First-principles data

Task: estimate the DFT-r2SCAN result for the (110) surface of Ba3Ca (space group P4/mmm) (13.5 Å film).
Answer: near-Fermi-level density of states (DOS, window half-width ≈ 0.2 eV) 1.511 states/eV per atom

Task: estimate the DFT-PBEsol result for trigonal Co-Pt-Ni compound CoPt2Ni3 (space group P3m1).
Answer: near-Fermi-level density of states (DOS, window half-width ≈ 0.2 eV) 1.357 states/eV per atom, spin polarization near EF -71.45 %, GH 110.5 GPa, Young's modulus (Voigt–Reuss–Hill average) 288.0 GPa, elastic constant C11 431.1 GPa and elastic constant C12 173.3 GPa

Q: What does DFT-HSE06 give for the (010) surface of Ti2NiAs (space group P21/m) (5.4 Å film)?
A: The near-Fermi-level density of states (DOS, window half-width ≈ 0.2 eV) is 0.746 states/eV per atom.

Q: What does vdW-DF-C09 give for the (10-11) face of rhombohedral Rh-Sn compound Rh3Sn4 (space group R-3m) (slab thickness = 7.0 Å)?
A: The near-Fermi-level density of states (DOS, window half-width ≈ 0.2 eV) is 0.594 states/eV per atom.

Task: estimate the r2SCAN+SOC result for the (100) face of tetragonal Ti-Zn-Bi compound TiZnBi (space group I4/mmm) (slab thickness = 12.5 Å).
Answer: near-Fermi-level density of states (DOS, window half-width ≈ 0.2 eV) 0.744 states/eV per atom

Task: estimate the MS-B86bl result for the (101) face of CuAu-type NbIr (slab thickness = 9.1 Å) (remark: doubtful: the cells may differ in a second way, such as a distortion that only some of them made, so their differences needn't come from the stated change).
Answer: near-Fermi-level density of states (DOS, window half-width ≈ 0.2 eV) 0.873 states/eV per atom

Q: What does mBEEF give for Ti3Cu2Ga (space group P4/mmm)?
A: The near-Fermi-level density of states (DOS, window half-width ≈ 0.2 eV) is 0.983 states/eV per atom.

Task: estimate the DFT-r2SCAN result for rhombohedral Sr-Ni-Cu compound SrNiCu2 (space group R-3m).
Answer: near-Fermi-level density of states (DOS, window half-width ≈ 0.2 eV) 0.470 states/eV per atom and ⟨vF⟩ 5.168 10⁵ m/s

Q: What does DFT-r2SCAN give for the (11-20) surface of Hf3TiBi2P2 (space group P3m1) (9.4 Å film)?
A: The near-Fermi-level density of states (DOS, window half-width ≈ 0.2 eV) is 0.415 states/eV per atom.

Q: What does DFT-HSE06 give for the (100) face of tetragonal Ca-Mg-Cu compound CaMgCu (space group P4/nmm) (slab thickness = 8.5 Å)?
A: The near-Fermi-level density of states (DOS, window half-width ≈ 0.2 eV) is 0.433 states/eV per atom.

Task: estimate the DFT-r2SCAN result for the (10-10) surface of YbAuSb (space group P63mc) (12.1 Å film) (remark: doubtful: the average over energy may be far from the value at the Fermi level itself, and can even change the other way).
Answer: near-Fermi-level density of states (DOS, window half-width ≈ 0.2 eV) 2.231 states/eV per atom

Task: estimate the BEEF-vdW result for the (311) face of cubic Cu-Sn compound CuSn2 (space group Fm-3m) (slab thickness = 9.6 Å).
Answer: near-Fermi-level density of states (DOS, window half-width ≈ 0.2 eV) 0.444 states/eV per atom

Task: estimate the DFT-PBEsol result for the (11-20) face of hexagonal Sc-Al compound ScAl2 (space group P6/mmm) (slab thickness = 6.7 Å).
Answer: near-Fermi-level density of states (DOS, window half-width ≈ 0.2 eV) 0.706 states/eV per atom

Q: What does DFT-PBEsol give for the (100) surface of SrMgAg5 (space group I-4m2) (3.6 Å film)?
A: The near-Fermi-level density of states (DOS, window half-width ≈ 0.2 eV) is 0.381 states/eV per atom.

Q: What does DFT-PBEsol give for the (110) surface of Ca2Pd3 (space group Cmce) (9.4 Å film)?
A: The near-Fermi-level density of states (DOS, window half-width ≈ 0.2 eV) is 0.471 states/eV per atom.

Task: estimate the r2SCAN+D3(BJ) result for the (100) face of tetragonal Hf5N4 (hafnium nitride) (space group I4/m) (slab thickness = 14.2 Å).
Answer: near-Fermi-level density of states (DOS, window half-width ≈ 0.2 eV) 0.446 states/eV per atom